Calculated properties

Compound & Symmetry & Case & Theory & Remark & Result & experimental value \\
\hline
Ca₃Ag₂ & P4/mbm, #127 & - & r²SCAN & - & atomic volume 28.8 Å³ per atom & - \\
SrSbVO₅ & P1̄, #2 & - & HSE & - & atomic volume 16.2 Å³ per atom & - \\
Nb4AlC3 & P63/mmc & Cd substituting for Nb (3-fold site), 4.17% Cd & BEEF-vdW & - & density of electronic states g(E) within roughly 0.4 eV on either side of the Fermi level 0.315 states/eV per atom & - \\
ordered Mg₀.₅Zn₀.₅Ag & Fm3̄m, #225 & Ga dopant on a Mg site, 1 out of 8 & HSE & - & energy of substitution 0.53 eV & - \\
Ruddlesden-Popper Sr₂SnO₄ & I4/mmm, #139 & - & SevenNet-0 (machine-learned potential) & - & atomic volume 15.4 Å³ per atom & - \\
SrAgBi & F4̄3m, #216 & (1 1 0) surface plane, 10.0 Å slab & GGA-PBEsol & - & E_surf 0.62 J/m2 & - \\
ZrBrCl & P2₁/m, #11 & two-dimensional (2D) nanosheet, 2-layer & HSE06+D3 & - & electron affinity (EA) 3.80 eV & - \\
Ti₃TaIn₂ & P3̄m1, #164 & (112̄0) surface plane, 9.3 Å slab & GGA-PBEsol & - & density of electronic states g(E) within roughly 0.2 eV on either side of the Fermi level 1.168 states/eV per atom & - \\
YNiAl₂ & Cmmm, #65 & (1 0 0) surface plane, 4.2 Å slab & HSE & - & density of electronic states g(E) within roughly 0.2 eV on either side of the Fermi level 0.676 states/eV per atom & - \\
Ti₃N & R3̄c, #167 & neutral Ti interstitial, 32-atom supercell, Ti-rich conditions & GGA-PBEsol & - & defect formation energy 3.94 eV & - \\
ThNAt & P4/nmm, #129 & neutral H in an interstitial position, cell size N_atoms = 24 & r2SCAN+D3(BJ) & - & calculated widest band gap in the vicinity of the Fermi level 1.266 eV; calculated electronic gap between occupied and empty levels 1.161 eV & - \\
rock salt InAs & Fm3̄m, #225 & Mn dopant on an In site, 1 out of 16 & rMS-RPBEl & doubtful: it includes the strain energy of another functional's geometry & energy of substitution -0.25 eV & - \\
TlNiGaF₆ & P312, #149 & - & r2SCAN+rVV10 & - & calculated widest band gap in the vicinity of the Fermi level 3.373 eV; calculated electronic gap between occupied and empty levels 3.373 eV & - \\
Ba3IrO6 & C2/m & (010) surface, 12.0 Å film & HISS & not the ground state & ionization potential 5.57 eV & - \\
ordered Sr₀.₇₅Ca₀.₂₅FeO₃ & P4/mmm, #123 & - & r²SCAN & - & density of electronic states g(E) within roughly 0.4 eV on either side of the Fermi level 0.177 states/eV per atom; spin polarization ratio near the Fermi energy 4.55 %; maximum atom-resolved spin moment 3.232 μ_B & - \\
ordered Ge₁.₅Si₃.₅C & P3m1, #156 & neutral Ge-on-Si antisite defect (site 1 of 7), cell size N_atoms = 36 & r²SCAN & - & mean outward NN displacement Δr around the defect 0.037 Å; maximum change in position of a host atom 0.046 Å & - \\
Ni₃GeSi₂ & - & (001)-oriented film, ~8 Å thick ({101} of the parent tetragonal lattice), outermost Ni replaced by Co & GGA-PBEsol & - & work function φ 4.56 eV & - \\
Hf2ZrSnS8 & C2/m & - & r2SCAN+rVV10 & - & ρ 4.935 g/cc; mean distance to the closest neighbouring atom 2.549 Å; lattice parameter a 12.67 Å; lattice parameter b 7.308 Å; c-axis lattice parameter 7.324 Å; β angle of the conventional unit cell 125.2 degrees & - \\
ZrTaIr₂ & P4/mmm, #123 & - & HSE12s & - & density of electronic states g(E) within roughly 0.4 eV on either side of the Fermi level 0.559 states/eV per atom & - \\
ordered Ge₀.₅Si₀.₅O₂ & Pmmm, #47 & - & GGA-PBEsol & - & ΔEf -2.20 eV atom⁻¹ & - \\
Sc₃MoN₄ & P2/c, #13 & neutral Mo monovacancy, 32-site supercell, all Δμ = 0 relative to the elemental phases & HSE & doubtful: it includes the strain energy of another functional's geometry & defect formation energy 3.21 eV & - \\
Bi₂Se₂Te & Immm, #71 & (1 0 0) surface plane, 12.7 Å slab & HSE & - & electron affinity (EA) 4.15 eV & - \\
Ta₂NbW₅ & P2/m, #10 & - & HISS & - & density of electronic states g(E) within roughly 0.4 eV on either side of the Fermi level 0.531 states/eV per atom & - \\
BaGeO₃ & P2₁2₁2₁, #19 & - & r²SCAN & - & lattice parameter a 4.618 Å; lattice parameter b 5.739 Å; c-axis lattice parameter 12.88 Å; ρ 5.019 g/cc; mean distance to the closest neighbouring atom 1.926 Å; mean interatomic distance between germanium and its 4 nearest neighbouring atoms 1.769 Å & BaGeO3 (hexagonal): density 4.73 g/cm³ \\